compound & system & theory & remark & result \\
\hline
unmodified NiAl (110) surface & ordered monolayer of the phosphonic acid C7H9O3P (R-PO(OH)2 → RPO3H* + ½ H2, R = benzyl), 3.46 × 10¹⁴ molecules/cm², 2 per cell & optB88-vdW on rev-vdW-DF2 geometries & this kind of calculation missed its lab check; such changes were mostly too negative; noisy by about 0.05 eV & change in work function on coating -1.45 eV \\
bare Co(0001) & ordered monolayer of the amine C10H6F17N (R-NH2 → RNH2*, R = 1H,1H,2H,2H-perfluorodecyl), 3.17 molecules per nm², 1 per cell & BEEF-vdW on rev-vdW-DF2 geometries & this kind of calculation missed its lab check; such changes were mostly too negative & change in work function on coating -1.23 eV \\
Pt(111) (clean surface) & ordered monolayer of the alcohol C10H5F17O (R-OH → RO* + ½ H2, R = 1H,1H,2H,2H-perfluorodecyl), 3 × 10¹⁴ molecules/cm², 1 per cell & r2SCAN+rVV10 on rev-vdW-DF2 geometries & this kind of calculation missed its lab check; such changes were mostly too negative & change in work function on coating -0.25 eV \\
unpassivated (110) face of rutile-structured SnO$_{2}$ & ordered monolayer of the thiol C11H22S (R-SH → RS* + H*, R = undec-10-enyl, H* on a surface anion), 3.11 × 10¹⁴ molecules/cm², 2 per cell & rev-vdW-DF2 & this kind of calculation missed its lab check; sensitive to the slab's thickness; such changes were mostly too negative & change in work function on coating (the step in the vacuum level, with no band bending) -1.21 eV \\